A zirconium substitutional on lanthanum (Zr$_\text{La}$) in orthorhombic Ga$_{4}$LaNaS$_{8}$ in No. 70 (at (0.12, 0.12, 0.12), Wyckoff 8a) was studied in DD-RSH-CAM, where its transition level ε(+1/0) measured from the VBM equals 2.33 eV and its transition level ε(+1/0) measured down from the CBM equals 1.51 eV. Within r2SCAN meta-GGA, F on O's site next to S on O's site in β-Ga2O3 in C2/m is found to have a metastable transition level ε(+4/+3) measured from the VBM of -0.44 eV, a metastable transition level ε(+3/+2) measured from the VBM of 0.66 eV and a metastable transition level ε(+2/+1) measured from the VBM of -0.01 eV.